DFT results

compound  symmetry  case  method  substitution energy [eV]
trigonal Pd$_2$AuSe$_3$  #164  Bi dopant on an Au site (Bi$_\text{Au}$), substituted fraction x = 1/6  HSE06  -1.13
rhombohedral Ca$_3$Cu$_4$  #148  Fe dopant on a Cu site (Fe$_\text{Cu}$) (site 1 of 3), substituted fraction x = 1/16  PBEsol  1.48